{"formula": "Na2Rh2TiO6 (sodium rhodium titanium oxide)", "sg": "C2/m", "xc": "r²SCAN shifted to the HSE06 gap", "refractive index at long wavelengths": 2.22, "electronic permittivity": 4.94, "refractive index at 589 nm": 2.33, "birefringence at long wavelengths": 0.392, "birefringence at 589 nm": 0.480, "Abbe number": 14}
{"formula": "Hf(P2S6)2", "sg": "I41/a", "xc": "r²SCAN shifted to the HSE06 gap", "refractive index at long wavelengths": 2.39, "electronic permittivity": 5.69, "refractive index at 589 nm": 2.53, "birefringence at long wavelengths": 0.247, "birefringence at 589 nm": 0.306, "Abbe number": 11}
{"formula": "C13H19NO3", "sg": "P21", "xc": "r²SCAN+rVV10 shifted to the HSE06 gap", "refractive index at long wavelengths": 1.69, "electronic permittivity": 2.84, "refractive index at 589 nm": 1.71, "birefringence at long wavelengths": 0.152, "birefringence at 589 nm": 0.173, "Abbe number": 34}
{"formula": "RbPbInCl6 (rubidium lead indium chloride)", "sg": "P-31c", "xc": "r²SCAN+rVV10 shifted to the HSE06 gap", "refractive index at long wavelengths": 1.76, "electronic permittivity": 3.10, "refractive index at 589 nm": 1.80, "birefringence at long wavelengths": 0.045, "birefringence at 589 nm": 0.050, "Abbe number": 29}
{"formula": "langasite-type La3O14SbSi2Zn3", "xc": "r²SCAN shifted to the HSE06 gap", "refractive index at long wavelengths": 1.84, "electronic permittivity": 3.37, "refractive index at 589 nm": 1.86, "birefringence at long wavelengths": 0.005, "birefringence at 589 nm": 0.006, "Abbe number": 49}
{"formula": "KCrF3 (potassium chromium fluoride)", "sg": "C2/m", "xc": "r²SCAN+U shifted to the HSE06 gap", "refractive index at long wavelengths": 1.54, "electronic permittivity": 2.37, "refractive index at 589 nm": 1.57, "birefringence at long wavelengths": 0.092, "birefringence at 589 nm": 0.125, "Abbe number": 20}
{"formula": "ScSe2 (scandium selenide)", "sg": "P-1", "xc": "r²SCAN+rVV10 shifted to the HSE06 gap", "refractive index at long wavelengths": 2.91, "electronic permittivity": 8.47, "refractive index at 589 nm": 3.52, "birefringence at long wavelengths": 0.764, "birefringence at 589 nm": 1.491, "onset of direct absorption at 1 per μm [eV]": 2.31}
{"formula": "GePtS2Se", "sg": "C2/m", "xc": "r²SCAN+rVV10 shifted to the HSE06 gap", "refractive index at long wavelengths": 2.79, "electronic permittivity": 7.78, "refractive index at 589 nm": 3.10, "birefringence at long wavelengths": 0.339, "birefringence at 589 nm": 0.244, "onset of direct absorption at 1 per μm [eV]": 2.23}
{"formula": "MnScWO6 (manganese scandium tungsten oxide)", "sg": "P42nm", "xc": "r²SCAN+U shifted to the HSE06 gap", "refractive index at long wavelengths": 2.26, "electronic permittivity": 5.09, "refractive index at 589 nm": 2.36, "birefringence at long wavelengths": 0.179, "birefringence at 589 nm": 0.195, "Abbe number": 14}
{"formula": "C15H15NO3S", "sg": "P-1", "xc": "r²SCAN+rVV10 shifted to the HSE06 gap", "refractive index at long wavelengths": 1.76, "electronic permittivity": 3.09, "refractive index at 589 nm": 1.80, "birefringence at long wavelengths": 0.202, "birefringence at 589 nm": 0.229, "Abbe number": 25}
{"formula": "Cs2UOBr5", "sg": "I4mm", "xc": "r²SCAN+U shifted to the HSE06 gap", "refractive index at long wavelengths": 1.74, "electronic permittivity": 3.02, "refractive index at 589 nm": 1.77, "birefringence at long wavelengths": 0.011, "birefringence at 589 nm": 0.008, "Abbe number": 29}
{"formula": "Cs2F2HgI2", "sg": "I4/mmm", "xc": "r²SCAN shifted to the HSE06 gap+SOC", "refractive index at long wavelengths": 1.89, "electronic permittivity": 3.58, "refractive index at 589 nm": 1.96, "birefringence at long wavelengths": 0.272, "birefringence at 589 nm": 0.335, "Abbe number": 17}
{"formula": "avogadrite (BF4K)", "sg": "Pnma", "xc": "r²SCAN shifted to the HSE06 gap", "refractive index at long wavelengths": 1.35, "electronic permittivity": 1.83, "refractive index at 589 nm": 1.36, "birefringence at long wavelengths": 0.003, "birefringence at 589 nm": 0.003, "Abbe number": 160, "experiment": "refractive index 1.3 (avogadrite, at 589 nm), size of the birefringence 0.001"}
{"formula": "YAlWO6 (yttrium aluminum tungsten oxide)", "sg": "P-31c", "xc": "r²SCAN shifted to the HSE06 gap", "refractive index at long wavelengths": 2.05, "electronic permittivity": 4.20, "refractive index at 589 nm": 2.10, "birefringence at long wavelengths": 0.048, "birefringence at 589 nm": 0.049, "Abbe number": 27}
{"formula": "Ca2MnSb2 (calcium manganese antimonide)", "sg": "Cmc21", "xc": "r²SCAN+rVV10 shifted to the HSE06 gap", "refractive index at long wavelengths": 3.16, "electronic permittivity": 9.96, "refractive index at 589 nm": 4.28, "birefringence at long wavelengths": 0.075, "birefringence at 589 nm": 0.214, "onset of direct absorption at 1 per μm [eV]": 1.67}
{"formula": "C12H26Cl4N2O2Pt", "sg": "P-1", "xc": "r²SCAN+rVV10 shifted to the HSE06 gap", "refractive index at long wavelengths": 1.70, "electronic permittivity": 2.87, "refractive index at 589 nm": 1.73, "birefringence at long wavelengths": 0.062, "birefringence at 589 nm": 0.078, "Abbe number": 27}